DFT results

We ran r²SCAN on a substitutional nitrogen impurity (N_O) in amorphous In-Ga-Zn-O of composition In:Ga:Zn = 4:1:1 (at an O site originally bonded to In at 2.05 Å, In at 2.18 Å, In at 2.26 Å, In at 2.46 Å) (remark: a learned potential made the glass; not checked against measurements, and a related check on crystals missed; one site in one model) and found that its ΔE for filling V_O with ½N$_{2}$ (q = +2 → -1, E$_{F}$ = E$_{CBM}$, negative if favorable) is 3.17 eV.
We ran r²SCAN on a substitutional fluorine impurity (F_O) in amorphous In-Ga-Zn-O of composition In:Ga:Zn = 2:3:1 (at an O site originally bonded to Ga at 1.91 Å, Zn at 1.95 Å, Zn at 1.98 Å, In at 2.20 Å) (remark: a learned potential made the glass; not checked against measurements; one site in one model; a lower form of another sort isn't counted) and found that its ΔE for filling V_O with ½F$_{2}$ (q = 0 → +1, E$_{F}$ = E$_{CBM}$, negative if favorable) is -4.40 eV and its ΔE for filling V_O with ½F$_{2}$ (q = +2 → +1, E$_{F}$ = E$_{CBM}$, negative if favorable) is -4.81 eV.
When substitutional Cl on the O site in amorphous Ga-Zn-O (Ga:Zn = 5:1) (at an O site originally bonded to Ga at 1.85 Å, Ga at 1.85 Å, Ga at 1.89 Å) is calculated with DD-PBE0 (remark: a learned potential made the glass; not checked against measurements; one site in one model; a lower form of another sort isn't counted), the ΔE for filling V_O with ½Cl$_{2}$ (q = 0 → +1, E$_{F}$ = E$_{CBM}$, negative if favorable) is 0.52 eV and the ΔE for filling V_O with ½Cl$_{2}$ (q = +2 → +1, E$_{F}$ = E$_{CBM}$, negative if favorable) is -0.82 eV.
We ran DD-PBE0 on F on O's site in amorphous In-Zn oxide (In:Zn = 1:2) (at an O site originally bonded to Zn at 1.95 Å, In at 2.15 Å, In at 2.23 Å, Zn at 2.46 Å, In at 2.48 Å) (remark: a learned potential made the glass; not checked against measurements; one site in one model) and found that its ΔE for filling V_O with ½F$_{2}$ (q = 0 → +1, E$_{F}$ = E$_{CBM}$, negative if favorable) is -5.15 eV and its ΔE for filling V_O with ½F$_{2}$ (q = +2 → +1, E$_{F}$ = E$_{CBM}$, negative if favorable) is -4.03 eV.
When Cl on O's site in amorphous Ga2O3 (at an O site originally bonded to Ga at 1.79 Å, Ga at 1.86 Å, Ga at 1.98 Å) is calculated with HSE06 (remark: a learned potential made the glass; not checked against measurements; one site in one model), the ΔE for filling V_O with ½Cl$_{2}$ (q = 0 → +1, E$_{F}$ = E$_{CBM}$, negative if favorable) is 0.00 eV.
When substitutional F on the O site in amorphous In-Zn-O (In:Zn = 1:3) (at an O site originally bonded to Zn at 1.99 Å, Zn at 2.02 Å, In at 2.13 Å, In at 2.30 Å) is calculated with r²SCAN (remark: a learned potential made the glass; not checked against measurements; one site in one model; includes a lasting rearrangement of the glass), the ΔE for filling V_O with ½F$_{2}$ (q = 0 → +1, E$_{F}$ = E$_{CBM}$, negative if favorable) is -5.12 eV and the ΔE for filling V_O with ½F$_{2}$ (q = +2 → +1, E$_{F}$ = E$_{CBM}$, negative if favorable) is -4.45 eV.
When substitutional N on the O site in amorphous In-Ga-O (In:Ga = 1:2) (at an O site originally bonded to Ga at 1.94 Å, Ga at 1.97 Å, In at 2.19 Å) is calculated with r²SCAN (remark: a learned potential made the glass; not checked against measurements, and a related check on crystals missed; one site in one model), the ΔE for filling V_O with ½N$_{2}$ (q = +2 → -1, E$_{F}$ = E$_{CBM}$, negative if favorable) is 1.76 eV.
We ran HSE06 (relaxed in HSE06) on substitutional Cl on the O site in amorphous In-Ga-O (In:Ga = 3:1) (at an O site originally bonded to Ga at 1.89 Å, Ga at 1.98 Å, In at 2.15 Å, In at 2.45 Å) (remark: a learned potential made the glass; not checked against measurements; one site in one model; includes a lasting rearrangement of the glass) and found that its ΔE for filling V_O with ½Cl$_{2}$ (q = 0 → +1, E$_{F}$ = E$_{CBM}$, negative if favorable) is -2.05 eV and its ΔE for filling V_O with ½Cl$_{2}$ (q = +2 → +1, E$_{F}$ = E$_{CBM}$, negative if favorable) is -0.46 eV.
When substitutional N on the O site in amorphous Ga-Zn-O (Ga:Zn = 1:1) (mean over sites) is calculated with HISS (remark: a learned potential made the glass; not checked against measurements, and a related check on crystals missed), the ΔE for filling V_O with ½N$_{2}$ (q = 0 → -1, E$_{F}$ = E$_{CBM}$, negative if favorable) is -1.03 eV and the ΔE for filling V_O with ½N$_{2}$ (q = +2 → -1, E$_{F}$ = E$_{CBM}$, negative if favorable) is -2.95 eV.